Simulation summary

At the ωB97X-D3(BJ) level, gaseous MnOBr⁻ (sextet, anion of: bromooxomanganese) shows a zero-point energy of 0.079 eV.
At the ωB97X-D3(BJ) level, gaseous CrO(OH) (name: hydroxooxochromium) shows a zero-point energy of 0.424 eV.
According to ωB97X-D3(BJ), gaseous C2F5CH=CH2⁺ (doublet, cation of: 3,3,4,4,4-pentafluoro-1-butene) has a zero-point energy of 1.837 eV.
According to ωB97X-D3(BJ), gaseous TaOBr2 (name: dibromooxotantalum) has a zero-point energy of 0.119 eV.
At the ωB97X-D3(BJ) level, gaseous LaH(OMe)2⁺ (doublet, rearranged, cation of: hydridodimethoxolanthanum) shows a zero-point energy of 2.586 eV.
At the ωB97X-D3(BJ) level, gaseous MoO2(OEt)⁺ (singlet, cation of: ethoxodioxomolybdenum) shows a zero-point energy of 2.113 eV.
At the ωB97X-D3(BJ) level, gaseous SiMe3(OMe) (name: methoxytrimethylsilane) shows a zero-point energy of 4.189 eV.
According to ωB97X-D3(BJ), gaseous MoO2(OH)⁻ (singlet, anion of: hydroxodioxomolybdenum) has a zero-point energy of 0.499 eV, a lowest harmonic wavenumber of 106 cm-1 and a highest harmonic wavenumber of 3934 cm-1.
At the ωB97X-D3(BJ) level, gaseous Al(OH)3 (name: trihydroxoaluminium) shows a zero-point energy of 1.130 eV, a lowest harmonic wavenumber of 224 cm-1 and a highest harmonic wavenumber of 3966 cm-1.
At the ωB97X-D3(BJ) level, gaseous PH2(OiPr) (name: isopropoxyphosphine) shows a zero-point energy of 3.195 eV.
At the ωB97X-D3(BJ) level, gaseous MoCl5(NMe3)⁺ (triplet, in loosely held pieces, cation of: pentachloro(trimethylamine)molybdenum) shows a zero-point energy of 3.477 eV.
According to ωB97X-D3(BJ), gaseous ZnEt(OiPr)⁻ (doublet, anion of: ethyl(isopropoxo)zinc) (remark: the ion is at best metastable) has a zero-point energy of 4.361 eV.